First-principles data

According to transition-state theory on optB88-vdW//r2SCAN+rVV10, the reaction [C2H3O2]* + Ru(dmpd)2 → dmpd* + [C2H3O2]Ru(dmpd) (Ru(dmpd)2 = bis(2,4-dimethylpentadienyl)ruthenium) at a full inhibitor layer of acetic acid (bound by AcOH + OH* → C2H3O2* + H2O; 3.4 per nm²) on amorphous SiO2 film surface with an areal OH density of 4.1/nm² (1.45 nm² supercell, gas pressure 10 Pa) (remark: not checked against measurements; a higher saddle may lie on the way; from a constrained structure, not a true saddle; one patch of a glass that a learned potential made; the by-product is still bonded; the slab has a lower form; with estimated vibrations) has a log10 of the net rate per site in s⁻¹ at 150 °C, ignoring competing reactions of -32.5, a log10 of the net rate per site in s⁻¹ at 250 °C, ignoring competing reactions of -26.6 and a log10 of the net rate per site in s⁻¹ at 350 °C, ignoring competing reactions of -22.6. According to DFT (r2SCAN), the F_O defect in amorphous InGaZnO4 (O site with Ga–O = 1.92 Å and Zn–O = 1.94, 1.99, 2.06 Å before defect formation, EF = E_CBM, chemical potentials from ½F2 and ½O2) (remark: a learned potential made the glass; not checked against measurements; one site in one model; in a larger cell the conduction band may take its electrons) has an energy required to form the defect in charge state -1 of 1.34 eV.